First-principles data

When a surface Hf atom (bonded to 4 O and 2 F, and to F of the adsorbate; 1.0 Å below the adsorbate-free surface's top heavy atom) beside reacted MoF6 (split into F5Mo (on Hf and O) and F (on Hf)) on fluorinated monoclinic HfO2(001), with 7.6 bridging F per nm² (coverage 0.95 per nm²) is calculated with PBEsol ΔSCF on r²SCAN+rVV10 geometries (remark: its lab check passed, but had no case like this; one of several forms of this termination; the surface is metastable, as it has a lower form; its calibration, in a metal, may not carry over; other products may be lower; less sure for a transition metal in a compound), the Hf 4f7/2 core ionization energy (relative to the vacuum level of the surface with no adsorbate, calibrated using one experimental peak) is 22.31 eV.